{"compound": "Ru", "space_group": "P63/mmc", "system": "Ti-O pair (Ti on Ru's site and interstitial O), 96-site supercell, 1.86 Å apart, sharing no host neighbours, O beside 3 Ru", "method": "DFT-r2SCAN", "V_rel(pair) − ΣV_rel(isolated defects) [Å^3]": -0.9, "maximum displacement d_max of the host atoms [Å]": 0.34, "Ti Bader charge [e]": 1.50, "closest Ti-Ru contact [Å]": 2.55, "displacement of Ti from the ideal lattice site [Å]": 0.22, "O Bader charge [e]": -1.04}